First-principles data

Calculations on Pd8CuSi2 in Immm, no. 71 with r²SCAN yield an ε_1 at 633 nm of -9.0 and an imaginary part of the relative permittivity at 633 nm of 20.
With r²SCAN, we obtain for K3NaOs2O9 in P6_3/mmc, no. 194 an ε_1 at 633 nm of 4.7 and an imaginary part of the relative permittivity at 633 nm of 0.15.
Calculations on Sc2Rh4Ga3 in C2/m, no. 12 with r²SCAN yield an ε_1 at 633 nm of -0.11 and an imaginary part of the relative permittivity at 633 nm of 20.
With r²SCAN, we obtain for Ca3Au8In in R3m, no. 160 an ε_1 at 633 nm of -9.4 and an imaginary part of the relative permittivity at 633 nm of 10.
Calculations on Ni2GaAl2 in P-3m1, no. 164 with r²SCAN yield an ε_1 at 633 nm of 2.3 and an imaginary part of the relative permittivity at 633 nm of 16.
With r²SCAN, we obtain for ScCuSi2 in Cmcm, no. 63 an ε_1 at 633 nm of 2.6 and an imaginary part of the relative permittivity at 633 nm of 21.
With r²SCAN, we obtain for CaLa4Ag5 in P4/mmm, no. 123 an ε_1 at 633 nm of -3.7 and an imaginary part of the relative permittivity at 633 nm of 11.
Calculations on Y2Rh9B6 in P6/mmm with r²SCAN yield an ε_1 at 633 nm of 1.1 and an imaginary part of the relative permittivity at 633 nm of 19.
Calculations on YPt4Ga in Cmcm with r²SCAN yield an ε_1 at 633 nm of -3.0 and an imaginary part of the relative permittivity at 633 nm of 28.
With r²SCAN, we obtain for Sr2NiSi2 in C2/m, no. 12 an ε_1 at 633 nm of 1.6 and an imaginary part of the relative permittivity at 633 nm of 10.
Calculations on Mg3Pd2PtIn3 in P-62m with r²SCAN yield an ε_1 at 633 nm of -14 and an imaginary part of the relative permittivity at 633 nm of 18.
Calculations on LaCuIn2 in I4/mmm, no. 139 with r²SCAN yield an ε_1 at 633 nm of -13 and an imaginary part of the relative permittivity at 633 nm of 18.